Calculated properties

Compound & Symmetry & System & Theory & Remark & Result & measured \\
\hline
monoclinic HfO2 & P21/c & Si on Hf's site next to interstitial H, in its lowest form at each charge & DFT-HSE06 & not checked against measurements & charge-state transition level (+/-) referenced to the VBM 3.46 eV; linear pressure coefficient of ε(+1/-1) − E_VBM 13 meV/GPa; pressure coefficient of the depth of the (+1/-1) charge transition level below the conduction band edge -13 meV/GPa & - \\
wurtzite cadmium monosulfide & No. 186 & As_{Cd} & G₀W₀@r2SCAN + r2SCAN+rVV10 relaxation energies & a charge may not be stable; an unsure finite-size correction; not converged with the cell's size; not checked against measurements & charge-state transition level (3+/2+) referenced to the VBM 0.38 eV & - \\
Sn on W's site in free-standing monolayer 2H-WSe2 & - & - & dielectric-dependent range-separated hybrid r2SCAN & such values missed their lab check & charge-state transition level (-/2-) referenced to the VBM 2.17 eV; charge-state transition level (-/2-) under the CBM 0.40 eV; (-1/-2) charge transition level relative to the vacuum level -3.59 eV & - \\
Mo-site Sb in free-standing 2H-MoSe₂ single layer & - & - & rev-vdW-DF2 & such values missed their lab check & charge-state transition level (-/2-) referenced to the VBM 1.97 eV; charge-state transition level (-/2-) under the CBM -0.48 eV; (-1/-2) charge transition level relative to the vacuum level -3.56 eV & - \\
Ge-on-B substitutional defect paired with a neighbouring H adatom in unsupported monolayer h-BN & - & - & dielectric-dependent range-separated hybrid r2SCAN & such values missed their lab check & charge-state transition level (+/0) referenced to the VBM 0.71 eV; (+1/0) charge transition level relative to the vacuum level -7.14 eV; charge-state transition level (0/-) referenced to the VBM 7.02 eV; (0/-1) charge transition level relative to the vacuum level -0.82 eV & - \\
alpha-aluminum(III) oxide & No. 167 & Coᵢ, net spin 3 μB at charge +2 and 2 μB at charge +1 & DD-r2SCAN & - & charge-state transition level (2+/+) referenced to the VBM 4.90 eV; charge-state transition level (2+/+) under the CBM 5.25 eV & - \\
monoclinic ordered Hf₀.₅Zr₀.₅O₂ & No. 4 & C_{Zr}, an ordered alloy & G₀W₀@r2SCAN + r2SCAN relaxation energies & the host's gap may be too narrow; the carriers probably lie mostly on the host's atoms; not converged with the cell's size; not checked against measurements & charge-state transition level (0/2-) referenced to the VBM 4.21 eV & - \\
N on O's site in amorphous In-Ga-Zn oxide (In:Ga:Zn = 3:1:1) & - & at an O site originally bonded to Zn at 1.96 Å, Zn at 2.06 Å, In at 2.08 Å, Zn at 2.14 Å & DFT-r2SCAN & a learned potential made the glass; not checked against measurements, and a related check on crystals missed; one site in one model; in a larger cell the conduction band may take its electrons & charge-state transition level (+/-) referenced to the VBM 1.16 eV & - \\
anatase (titanium(IV) oxide) & - & B_{O} & DD-RSH-CAM & an unsure finite-size correction & charge-state transition level (5+/4+) referenced to the VBM 4.35 eV; charge-state transition level (5+/4+) under the CBM 0.31 eV & - \\
Re_Mo–H_ad complex in free-standing monolayer 2H-MoTe₂ & - & - & dielectric-dependent range-separated hybrid r2SCAN & the same atoms are lower as another defect; such values missed their lab check & charge-state transition level (2+/+) referenced to the VBM 0.34 eV; charge-state transition level (2+/+) under the CBM 1.56 eV; (+2/+1) charge transition level relative to the vacuum level -5.06 eV; charge-state transition level (+/0) referenced to the VBM 0.96 eV; charge-state transition level (+/0) under the CBM 0.94 eV; (+1/0) charge transition level relative to the vacuum level -4.44 eV & - \\
Si2ON2 & Cmc21 & Gd on Si's site & DD-RSH-CAM & the host's gap may be too wide; this method missed its lab check; 4f levels left out & charge-state transition level (3+/0) referenced to the VBM 1.62 eV; charge-state transition level (3+/0) under the CBM 6.48 eV; charge-state transition level (0/-) referenced to the VBM 2.18 eV; charge-state transition level (0/-) under the CBM 5.93 eV & - \\
2H-moly disulfide & No. 194 & Pb_{Mo} & G₀W₀@r2SCAN + r2SCAN+rVV10 relaxation energies & spin-orbit coupling matters here, and is left out; not converged with the cell's size; not checked against measurements & charge-state transition level (-/2-) referenced to the VBM 0.97 eV & - \\
diamond cubic elemental silicon & - & Re_{Si}, net spin 2 μB at charge +1 and 1 μB at charge 0 & DD-r2SCAN & - & charge-state transition level (+/0) referenced to the VBM 0.04 eV; charge-state transition level (+/0) under the CBM 1.10 eV & Si (Fd-3m): defect level below the conduction band 0.35 eV (single crystal, for Re, donor, DLTS) \\
4H-carborundum & No. 186 & Re_{Si}, on the quasi-cubic site of Si, net spin 1 μB at charge +2 and 2 μB at charge +1 & DFT-HSE06 & - & charge-state transition level (2+/+) referenced to the VBM 0.21 eV; charge-state transition level (2+/+) under the CBM 2.93 eV & - \\
monoclinic zirconium(IV) oxide & - & Ru_{Zr} & DFT-HSE06 & less sure for a partly filled d or f shell; the host's gap may be too narrow & charge-state transition level (2+/+) referenced to the VBM 0.52 eV; charge-state transition level (2+/+) under the CBM 4.74 eV; charge-state transition level (+/0) referenced to the VBM 1.93 eV; charge-state transition level (+/0) under the CBM 3.34 eV; charge-state transition level (0/-) referenced to the VBM 2.75 eV; charge-state transition level (0/-) under the CBM 2.52 eV & - \\
InGaZnO4 & P2/m & Si on Ga's site next to a vacancy of O, with its cations ordered, on the O site with 1 Ga + 3 In neighbours at a mean 2.15 Å, net spin 1 μB at charge +2 and 0 μB at charge +1, in a metastable form at charge +1 & DD-r2SCAN & one charge is never the lowest (negative U); the pair isn't bound at some charges & charge-state transition level (2+/+) referenced to the VBM 3.32 eV; charge-state transition level (2+/+) under the CBM 0.76 eV & - \\
interstitial O in amorphous In-Zn-O with an In/Zn atomic ratio of 1/2 & - & at a site where it rests at charge 0 as a peroxide ion, with O bonded to Zn at 1.97 Å, In at 2.09 Å, and O bonded to Zn at 2.06 Å, Zn at 2.12 Å, Zn at 2.18 Å & HSE06 (relaxed in HSE06) & a learned potential made the glass; not checked against measurements, and a related check on crystals missed; one site in one model & charge-state transition level (0/2-) referenced to the VBM 1.65 eV & - \\
rutile tin(IV) oxide & No. 136 & Co_{Sn} & r2SCAN with HSE06 band edges & less sure for a partly filled d or f shell; the host's gap may be too narrow; this method missed its lab check & charge-state transition level (+/0) referenced to the VBM 0.82 eV; charge-state transition level (+/0) under the CBM 2.04 eV; charge-state transition level (0/-) referenced to the VBM 2.01 eV; charge-state transition level (0/-) under the CBM 0.84 eV & - \\
zinc-blende indium monophosphide & - & Nᵢ & DFT-HSE06 & a lower state may be missing; this method missed its lab check & charge-state transition level (+/0) referenced to the VBM 0.53 eV; charge-state transition level (+/0) under the CBM 0.89 eV & - \\
Cl at the S position paired with a vacancy of S across the layer in a free-standing 2H-WS₂ monolayer & - & - & r2SCAN+rVV10 & such values missed their lab check & charge-state transition level (+/0) referenced to the VBM 0.75 eV; charge-state transition level (+/0) under the CBM 1.22 eV; (+1/0) charge transition level relative to the vacuum level -5.20 eV; charge-state transition level (0/-) referenced to the VBM 1.88 eV; charge-state transition level (0/-) under the CBM 0.09 eV; (0/-1) charge transition level relative to the vacuum level -4.07 eV & - \\
wurtzite gallium mononitride & - & Rh_{Ga}, net spin 1 μB at charge +1 and 2 μB at charge 0 & HISS & this method missed its lab check & charge-state transition level (+/0) referenced to the VBM 1.54 eV; charge-state transition level (+/0) under the CBM 2.52 eV & - \\
C-type yttrium sesquioxide & - & Cuᵢ & DFT-HSE06 & a lower state may be missing; the carriers may be the host's own; less sure for a partly filled d or f shell; the host's gap may be too narrow; this method missed its lab check & charge-state transition level (2+/+) referenced to the VBM 1.34 eV; charge-state transition level (2+/+) under the CBM 4.32 eV & - \\
α-quartz silicon(IV) oxide & - & Vac_{O}–B_{Si} center, net spin 0 μB at charge +1 and 1 μB at charge 0, in a metastable form at charge +1 & DFT-HSE06 & - & charge-state transition level (+/0) referenced to the VBM 3.67 eV; charge-state transition level (+/0) under the CBM 4.15 eV & - \\
additional iridium atom in the amorphous SiO₂ matrix & - & mean over cells' lowest sites & PBEsol on r2SCAN geometries & not checked against measurements; a learned potential made the glass & charge-state transition level (0/-) referenced to the VBM 3.57 eV & - \\